{"compound": "YbAu3", "space_group": "Pmmn, orthorhombic", "method": "r2SCAN", "hyperbolic bandwidth [eV]": 0.00}
{"compound": "Zr2Fe", "space_group": "C2/m", "method": "r²SCAN+SOC", "MAE/V [MJ/m³]": 0.38, "MAE [meV per magnetic atom]": 0.14}
{"compound": "Y3Mg3Ir2Pd", "space_group": "P-62m", "method": "r2SCAN", "V_zz at the Ir nucleus [×10²¹ V/m²]": 16.9, "EFG asymmetry parameter η at the Ir site": 0.00, "absolute value of eQV_zz/h at the iridium nucleus [MHz]": 334, "Ir NQR frequency ν_NQR (highest line) [MHz]": 167}
{"compound": "amorphous DyO0.91N0.39/4H-SiC", "method": "r²SCAN with hybrid band edges", "remark": "a learned potential made the glass; this method failed a lab check: barrier for electrons; 4f levels left out", "conduction-edge offset (DyO0.91N0.39 minus 4H-SiC) [eV]": -0.109}
{"compound": "LiTiF5", "space_group": "C2/c, monoclinic", "system": "Al replacing Ti, defect formation energy minimized over growth conditions", "method": "r²SCAN with HSE06 band edges", "remark": "further charges may be stable", "formation energy at the VBM for charge state 0 [eV]": 0.78, "formation energy at the VBM for charge state -1 [eV]": 4.20}
{"compound": "TlBa2(OH)7", "space_group": "C2/c, monoclinic", "system": "hole carriers", "method": "r²SCAN+SOC", "remark": "The holes are so heavy that they may hop rather than move in bands, which the calculation assumes", "max. power factor/τ (T = 300 K) [×10¹⁰ W/(m K² s)]": 6.6, "max. power factor/τ (T = 600 K) [×10¹⁰ W/(m K² s)]": 6.3, "max. power factor/τ (T = 900 K) [×10¹⁰ W/(m K² s)]": 5.7}
{"compound": "Au2InSb", "space_group": "R-3m", "system": "197Au Mössbauer spectrum", "method": "r2SCAN", "Mössbauer quadrupole splitting of gold [mm/s]": 0.38, "V_zz at the Au nucleus [×10²¹ V/m²]": 3.62, "EFG asymmetry parameter η at the Au site": 0.00}
{"compound": "Mn2Co2NiRhGa2", "space_group": "P-4m2, tetragonal", "method": "r²SCAN+SOC", "MAE/V [MJ/m³]": 0.094, "MAE [meV per magnetic atom]": 0.011, "anisotropy field [T]": 0.21, "dimensionless magnetic hardness (κ)": 0.31, "theoretical maximum energy product [kJ/m³]": 152}
{"compound": "BaSrAu2Bi2", "space_group": "P-3m1", "system": "197Au Mössbauer spectrum", "method": "r²SCAN+rVV10", "Mössbauer quadrupole splitting of gold [mm/s]": 3.36, "V_zz at the Au nucleus [×10²¹ V/m²]": 31.7, "EFG asymmetry parameter η at the Au site": 0.00}
{"compound": "amorphous TiO1.45N0.36/GaAs", "method": "r2SCAN", "remark": "a learned potential made the glass; this method failed its lab check", "density ρ of the insulating film [g/cm^3]": 3.529, "ion-clamped dielectric constant of the insulator": 5.671}
{"compound": "monoclinic Ga2S3", "space_group": "Cc", "method": "r2SCAN", "root mean square displacement (RMSD) of Ga along the crystallographic a axis at 298 K [Å]": 0.100, "square root of the b-axis mean-square displacement of Ga at 298 K [Å]": 0.099, "rms thermal displacement of Ga atoms parallel to c at 298 K [Å]": 0.093, "root mean square displacement (RMSD) of S along the crystallographic a axis at 298 K [Å]": 0.105, "square root of the b-axis mean-square displacement of S at 298 K [Å]": 0.103, "rms thermal displacement of S atoms parallel to c at 298 K [Å]": 0.108}
{"compound": "ZnRhTeO6", "space_group": "P-31c, trigonal", "method": "r2SCAN", "elastic stiffness C15 [GPa]": -16.4}
{"compound": "a-Zr0.3333O0.6667", "system": "La replacing Zr", "method": "HSE06", "remark": "this method failed its lab check; a learned potential made the glass", "CTL standard deviation across sites, (0/-1), relative to E_VBM [eV]": 0.24}
{"compound": "TaPtS5", "space_group": "Cmcm, orthorhombic", "system": "hole carriers", "method": "r²SCAN+SOC", "remark": "The undoped crystal's own electrons and holes change the coefficient by 10 μV/K or more up to 10²⁰ per cm³ at 300 K, up to 10²¹ at 600 K and up to 10²¹ at 900 K, and the second set's often at heavier doping and lower temperature too. Those values hang on the overlap, and on giving electrons and holes the same relaxation time. r2SCAN can close a real gap. HSE06 gives these bands no gap", "Seebeck coefficient S at T = 600 K and doping concentration 1e+18 cm⁻³ [uV/K]": 6, "Seebeck coefficient S at T = 600 K and doping concentration 1e+19 cm⁻³ [uV/K]": 6, "Seebeck coefficient S at T = 600 K and doping concentration 1e+20 cm⁻³ [uV/K]": 7}
{"compound": "YPtAl4", "space_group": "Cmcm", "method": "r2SCAN", "V_zz at the Pt nucleus [×10²¹ V/m²]": 9.20, "EFG asymmetry parameter η at the Pt site": 0.76}
{"compound": "A-type Y2O3", "space_group": "P-3m1", "system": "Hf on Y's site, in the growth that favours it most", "method": "r²SCAN with HSE06 band edges", "formation energy ΔE_f with the Fermi level at the center of the bandgap [eV]": -0.62}
{"compound": "orthorhombic BiF3(100) on orthorhombic GeS(100)", "method": "r²SCAN+rVV10 with HSE06 band edges", "remark": "this method missed its lab check", "ΔE_c (BiF3 relative to GeS) [eV]": 0.82}
{"compound": "Ta4NbC4", "space_group": "I4/m, tetragonal", "system": "neutral Ta monovacancy, tantalum-rich environment", "method": "r2SCAN", "remark": "ends as Nb on Ta's site, 4.5 Å from a vacancy of Nb", "total moment difference (final − initial) [μB]": 0.0}
{"compound": "CaLaIrCu", "space_group": "Amm2, orthorhombic", "method": "r2SCAN", "EFG asymmetry parameter η at the La site": 0.90}
{"compound": "Ag3AuF12", "space_group": "P-1, triclinic", "system": "197Au Mössbauer spectroscopy", "method": "r2SCAN", "Mössbauer quadrupole splitting of gold [mm/s]": -0.69, "V_zz at the Au nucleus [×10²¹ V/m²]": -6.23, "EFG asymmetry parameter η at the Au site": 0.55}
{"compound": "ThNF", "space_group": "R-3m, rhombohedral", "system": "Gd replacing Th", "method": "r²SCAN with HSE06 band edges", "remark": "4f levels left out", "transition level ε(-1/0) measured from the VBM [eV]": 0.04, "transition level ε(-1/0) measured down from the CBM [eV]": 3.24}
{"compound": "Na2UPuN4", "space_group": "P2/m, monoclinic", "method": "r2SCAN", "conduction-band density-of-states effective mass [m0]": 12, "effective DOS N_c (T = 300 K) [cm^-3]": 1.1e+21, "energy offset of the next same-spin conduction band [eV]": 0.01, "energy offset to the CBM of the other spin channel [eV]": 0.12, "hole effective mass [m0]": 3.6, "hole DOS mass m_dh [m0]": 2.9}
{"compound": "Hf6MoFe5", "space_group": "Cmmm, orthorhombic", "method": "r²SCAN+SOC", "MAE [meV per magnetic atom]": 0.041}
{"compound": "AgBiS2", "space_group": "R-3m", "method": "GW (G0W0@r²SCAN)", "theoretical E_g^SOC [eV]": 0.77, "experimental value": "AgBiS2 (phase not stated): band gap = 0.9 eV (reflectivity)"}